Calculated properties

Q: What does r²SCAN+rVV10 give for KLiTlBr3 in P21/m?
A: The electron density of states mass is 1.4 m_e, the effective density of conduction states at 300 K is 4.2e+19 per cm³, the distance to the next conduction band is 0.57 eV, the hole mass is 9.0 m_e, the hole density of states mass is 11 m_e and the effective density of valence states at 300 K is 9.4e+20 per cm³.

Task: estimate the DFT (r2SCAN) result for TlBa₂TaO₆ in #87.
Answer: electron density of states mass 0.57 m_e, effective density of conduction states at 300 K 1.1e+19 per cm³, distance to the next conduction band 2.01 eV, hole mass 0.91 m_e, hole density of states mass 9.6 m_e and effective density of valence states at 300 K 7.4e+20 per cm³